Calculations on In<sub>2</sub>Al<sub>5</sub>N<sub>4</sub>As<sub>3</sub> [Cm] with GGA-PBEsol yield a density of states within about 0.4 eV of the Fermi level of 0.115 states/eV per atom, a shear modulus (Hill average) of 48.63 GPa, a Young's modulus (Hill average) of 127.2 GPa, a Poisson's ratio (Hill average) of 0.307, a Vickers hardness (empirical estimate) of 7.344 GPa and a longitudinal speed of sound in a polycrystal of 6.042 km/s.